α-Al2O3 (R-3c), Si on Al's site next to a vacancy of Al, charge 0, spin 1, about C1 symmetry, nucleus: Al with 6 O at 1.80 to 2.07 Å, 1.94 Å from the atom with the most spin, mean of 2 alike; hybrid DFT (HSE06) (remark: the isotropic part lacks core polarization); principal ²⁷Al hyperfine value (smallest in size): -6.58 MHz; principal ²⁷Al hyperfine value (middle in size): -8.50 MHz; principal ²⁷Al hyperfine value (largest in size): -8.72 MHz
AlN, complex of an interstitial hydrogen atom and an aluminum monovacancy, charge 0, spin 1, about Cs symmetry, nucleus: Al with 4 N at 1.87 to 1.89 Å, 1.87 Å from the atom with the most spin, mean of 2 alike, the lower in isotropic coupling's size of 2 such; hybrid DFT (HSE06) (remark: the isotropic part lacks core polarization); principal ²⁷Al hyperfine value (smallest in size): -12.5 MHz; principal ²⁷Al hyperfine value (middle in size): -13.7 MHz; principal ²⁷Al hyperfine value (largest in size): -13.9 MHz